Formula & System & Theory & Remark & Potential energy (relative to the slab at rest and the projectile far away) [eV] \\
\hline
fluorine-terminated silicon (100) in the 2×1 reconstruction (one F at each end of every dimer) & one impact of a neutral 15 eV Ar atom, incident along the normal, on a line that passes 1.31 Å from Si 2.5 Å below the top and 0.63 Å from Si 3.9 Å below the top, slab at 0 K, at the moment of the greatest force on the projectile & r2SCAN+rVV10 on r2SCAN geometries & not checked against measurements; one trajectory, not a mean & 7.77 \\
adsorbate-free W(100) & one impact of a neutral 15 eV He atom, incident along the normal, on a line that passes 1.65 Å from W at the top and 1.80 Å from W at the top, slab at 0 K, at the moment of the greatest force on the projectile & r2SCAN+rVV10 on r2SCAN geometries & not checked against measurements; one trajectory, not a mean & 14.06 \\
graphite (0001) & one impact of a neutral 5 eV Ar atom, incident at 45° from the normal, on a line that passes 2.00 Å from C at the top and 1.01 Å from C at the top, slab at 0 K, at the moment of the greatest force on the projectile & PBEsol on r2SCAN geometries & not checked against measurements; one trajectory, not a mean & 1.74 \\
single-layer MoS₂ nanosheet & one impact of a neutral 5 eV H atom, incident along the normal, aimed at a point 0.1 Å from the highest Mo atom, on a line that passes 1.77 Å from S at the top and 1.80 Å from S at the top, slab at 0 K, at the moment of the greatest force on the projectile & r2SCAN & not checked against measurements; one trajectory, not a mean & 4.93 \\
HfO₂(-111) (monoclinic, clean surface) & one impact of a neutral 35 eV Ar atom, incident along the normal, aimed at a point 0.1 Å from the highest Hf atom, on a line that passes 1.69 Å from O at the top and 0.10 Å from Hf 0.9 Å below the top, slab at 0 K, at the moment of the greatest force on the projectile & r2SCAN+rVV10 on r2SCAN geometries & not checked against measurements; one trajectory, not a mean & 28.57 \\
adsorbate-free Cu(111) & one impact of a neutral 25 eV Ar atom, incident along the normal, aimed at a point 0.1 Å from the highest Cu atom, on a line that passes 0.10 Å from Cu at the top and 1.36 Å from Cu 2.1 Å below the top, slab at 0 K, at the moment of the greatest force on the projectile & r2SCAN+rVV10 on r2SCAN geometries & not checked against measurements; one trajectory, not a mean & 15.86 \\
adsorbate-free Pt(111) & one impact of a neutral 6.8 eV Xe atom, incident at 30° from the normal, on a line that passes 1.11 Å from Pt at the top and 1.77 Å from Pt at the top, slab at 0 K, at the moment of the greatest force on the projectile & RPBE on r2SCAN geometries & not checked against measurements; one trajectory, not a mean & 4.91 \\
rearranged form of amorphous SiO2 with F & one impact of a neutral 35 eV Ar atom, incident along the normal, aimed at a point 0.1 Å from the middle of the widest gap between the top atoms, on a line that passes 1.84 Å from F 0.5 Å below the top and 1.56 Å from O 1.2 Å below the top, slab at 0 K, at the moment of the greatest force on the projectile & RPBE on r2SCAN geometries & not checked against measurements; one trajectory, not a mean; a learned potential made the glass & 17.30 \\